Calculated properties

The recoil ejection of H from the surface of Si₀.₅Ge₀.₅(100)-2×1:H (one per dimer atom) + O (13.1 per nm²) (6.822 eV H recoil perpendicular to and away from the surface, outermost site, 1 H–O surface bond, cell area 1.22 nm², 0 K, one run) was studied in r2SCAN molecular dynamics, where its mag. moment on the H (atomic spheres, 1.53 fs) equals 0.00 μB, its mag. moment on the H (atomic spheres, 3.34 fs) equals 0.00 μB, its mag. moment on the H (atomic spheres, 6.22 fs) equals 0.22 μB and its mag. moment on the H (atomic spheres, 12.96 fs) equals 0.36 μB.